First-principles data

When Ba2KSbS5 (space group I4/mcm, No. 140) is calculated with r²SCAN+rVV10, the bulk modulus is 32 GPa.